| Compound | Space group | Method | Total magnetic moment per atom [μ_B/atom] |
|---|---|---|---|
| Sc4Ir3Hg2 | No. 65 | DFT-r2SCAN | 0.00 |
| seifertite (SiO2) | Pbcn | DFT-r2SCAN | 0.00 |
| Cu2CoSiS4 | No. 121 | r²SCAN+rVV10 | 0.00 |
| Zr32O9N27 | No. 166 | DFT-r2SCAN | 0.00 |
| Na3LaH2O2 | No. 139 | DFT-HSE06 | 0.00 |
| Na2IrN | No. 152 | DFT-r2SCAN | 0.00 |
| RaB2O4 | Pnnm | r²SCAN+rVV10 | 0.00 |
| LiGdOSe | P4/nmm | DFT-r2SCAN | 0.00 |